First-principles data

PET-OMat-S (machine-learned potential) predicts that Ta5Al (space group C2/m) has a B_0 of 168 GPa. SevenNet-l3i5 (machine-learned potential) gives Zr3Fe2Ni (space group I4/mmm) a B_0 of 152 GPa. PET-OMat-S (machine-learned potential) predicts that CrNi8 (space group I4/mmm) has a B_0 of 195 GPa. MACE-MPA-0 (machine-learned potential) predicts that Fe2Ir5Si (space group Pbam) (remark: not the ground state) has a B_0 of 282 GPa.